Task: estimate the PBEsol result for ordered Cd0.5Zn0.5S (#115).
Answer: total-energy difference E − E_R3m -16.31 meV per atom

Task: estimate the PBE result for an isolated sheet of gallium selenide (GaSe).
Answer: ionization potential 5.8 eV